Simulation summary

compound; system; method; remark; stable charge state across the Si₀.₇₅Ge₀.₂₅ band gap [e]
an O vacancy near the interface of SiO2 on Si0.75Ge0.25(110) strained to Si; 4.3 Å into the amorphous SiO2 from interface 1, at a site bonded to 2 Si; HISS; "one site in one model; shallow levels aren't counted"; 0.00